Q: What does DFT-PBEsol give for a neutral In vacancy in Hf6 In2 N1 (Fm-3m) (36-atom host supercell, chemical potentials taken from the elemental phases)?
A: The formation energy is 4.00 eV.

Q: What does HSE12 give for the (110) surface of Mo9 W1 (P4/mmm) (8.9 Å thick layer) (remark: doubtful: it includes the strain energy of another functional's geometry)?
A: The surface energy is 3.47 J/m².